First-principles data

With PET-OMat-S (machine-learned potential), we obtain for C2Ga2MnMo3 (P3m1) a lowest zone-centre optic mode frequency (negative when imaginary) of 77.27 cm^-1.
Calculations on Ag5Au7 (C2/m) with EAM (force field) yield a lowest zone-centre optic mode frequency (negative when imaginary) of 41.28 cm^-1.
Calculations on Pb5S3Se2 (I4/mmm) with MACE-MPA-0 (machine-learned potential) yield a lowest zone-centre optic mode frequency (negative when imaginary) of -38.91 cm^-1.
Calculations on Cu2S3Si (Imm2) with GGA-PBEsol yield a lowest zone-centre optic mode frequency (negative when imaginary) of 69.54 cm^-1.
Calculations on Y3PtPd2Sn3 (P-62m) with GGA-PBEsol yield a lowest zone-centre optic mode frequency (negative when imaginary) of 91.80 cm^-1.
With PET-MAD-S 1.6 (machine-learned potential), we obtain for CsPdRbS2 (Imm2) a lowest zone-centre optic mode frequency (negative when imaginary) of 48.85 cm^-1.
Calculations on Co4Cu (I4/m) with SevenNet-l3i5 (machine-learned potential) yield a lowest zone-centre optic mode frequency (negative when imaginary) of 156.3 cm^-1.
With EAM (force field), we obtain for Co7Ni2 (P-31m) a lowest zone-centre optic mode frequency (negative when imaginary) of 97.47 cm^-1.
Calculations on AlF6In2 (C2/m) with GGA-PBEsol yield a lowest zone-centre optic mode frequency (negative when imaginary) of 71.75 cm^-1.
With MACE-MPA-0 (machine-learned potential), we obtain for LaNi4Zn2 (I4/mmm) a lowest zone-centre optic mode frequency (negative when imaginary) of 68.71 cm^-1.
Calculations on AgCu2Ni (R-3m) with GGA-PBEsol yield a lowest zone-centre optic mode frequency (negative when imaginary) of 66.31 cm^-1.
With r2SCAN meta-GGA, we obtain for Ni2PdPt (R-3m) a lowest zone-centre optic mode frequency (negative when imaginary) of 71.30 cm^-1.
Calculations on TiTaW2 (Imm2) with EAM (force field) yield a lowest zone-centre optic mode frequency (negative when imaginary) of 103.5 cm^-1.
Calculations on Cd4Te5Zn (I-4) with GGA-PBEsol yield a lowest zone-centre optic mode frequency (negative when imaginary) of 42.62 cm^-1.
With PET-OMAD-S (machine-learned potential), we obtain for MgPt8 (I4/mmm) a lowest zone-centre optic mode frequency (negative when imaginary) of 98.09 cm^-1.
Calculations on Au3Co2Ti3 (P-62m) with EAM (force field) yield a lowest zone-centre optic mode frequency (negative when imaginary) of 43.85 cm^-1.